Simulation summary

CrOsSb3As (Pm); DFT (PBEsol); magnetic moment: 0.33 μ_B/atom
ZnSe, (110)-cut slab, approximately 8 Å thick, with O on the outermost Se sites; revTPSS; electron affinity: 4.69 eV
AlLaGe(110) surface (I4_1md), 6.0 Å thin film; DFT-LDA; mean nearest-neighbour (NN) spacing: 2.640 Å; z_max − z_min of the slab's atomic positions: 4.341 Å; minimum distance between any two atoms: 2.426 Å
Y2CSe, (11-20) film, about 7 Å thick (on the ordered crystal's own axes), with Te for the outermost Se; DFT (PBE); ionisation energy: 3.64 eV
Sn3PbO4 (P4mm), freestanding sheet, thickness of 2 layers; PBE+D3(BJ); calculated VBM–CBM gap: 1.19 eV
Pd2Mn (Pnma), neutral manganese on the palladium site (site 1 of 2), 24 atoms per supercell; r2SCAN meta-GGA; mean outward displacement of first-shell atoms from the defect site: -0.003 Å; maximum host-atom displacement: 0.125 Å
ordered BeBr1.5Cl0.5 (Cm); rev-vdW-DF2; ΔEf: -1.33 eV per atom
PtAs (P6_3/mmc); r²SCAN+rVV10; density of states N(E) averaged over approximately EF ± 0.4 eV: 0.458 states/eV per atom
ordered InP0.75As0.25 (P1), cadmium dopant on an indium site (site 1 of 4), 1 in every 16 substituted; SevenNet-l3i5 (machine-learned potential); substitutional energy: 0.21 eV
ordered Mg0.5Zn0.5 (Pmma); PW91; calculated VBM–CBM gap: 0.00 eV [observed: band gap 0 eV (oP4 (AuCd type), a metal, no gap)]
ordered InAs0.25Sb0.75 (Amm2); r2SCAN meta-GGA; cell length a: 4.561 Å; b-axis lattice constant: 9.128 Å; lattice parameter c: 12.89 Å
Ti2CaO5(010) surface (Pmmn), 11.8 Å thin film; DFT (PBE); surface formation energy: 0.63 J/m2
SnGeBi2Sb2Te8, freestanding sheet; HSEsol (remark: doubtful); ionisation energy: 4.68 eV
6H-ZnS; HSE06@PBE; calculated VBM–CBM gap: 3.35 eV [observed: band gap 3.84 eV (6H)]
VS2 (P4_2/mnm); DFT (PBEsol); density of states N(E) averaged over approximately EF ± 0.2 eV: 0.771 states/eV per atom
Fe2S3 (R-3c); DFT (PBE); cell length a: 5.836 Å; lattice parameter c: 14.01 Å
ordered Sn1.5Si3.5C (Cm); LAK (remark: doubtful: it includes the strain energy of another functional's geometry); ΔEf: 0.52 eV per atom
TiAgGe(10-10) surface (P-62m), 17.5 Å thin film; PET-OMat-S (machine-learned potential); surface formation energy: 1.25 J/m2
AlB2N3 (P3m1); HSEsol; calculated VBM–CBM gap: 4.18 eV
HfGeSi4N8 (Pm); PET-OMat-S (machine-learned potential); highest phonon frequency at q = 0 for the cell used in the calculation: 1047 cm-1
MnLaAs(100) surface (P4/nmm), 4.0 Å thin film; DFT (PBEsol); mean nearest-neighbour (NN) spacing: 2.412 Å; z_max − z_min of the slab's atomic positions: 2.234 Å; minimum distance between any two atoms: 2.316 Å
ordered PbSe0.8Te0.2(11-20) surface (R-3m), 4.4 Å thin film; DFT (PBEsol); mean nearest-neighbour (NN) spacing: 2.838 Å; z_max − z_min of the slab's atomic positions: 2.452 Å; minimum distance between any two atoms: 2.813 Å
CdCsBr3 (P6_3/mmc), indium dopant on a cadmium site, 1 in every 6 substituted; DFT (PBEsol); total magnetic moment per cell: 0.998 μ_B; largest single-site spin moment (m_max): 0.345 μ_B
AuSn4, (001) film, about 10 Å thick; DFT (PBEsol); density of states N(E) averaged over approximately EF ± 0.2 eV: 0.448 states/eV per atom